Simulation summary

## Ge3SnSi2N8 [Pm]
r2SCAN results
remark: doubtful: the cell and its end members may not have kept one structure
energy relative to the composition-weighted average of Ge3Si3N8 and Ge3Sn3N8 in their P-6 forms: 60.36 meV per atom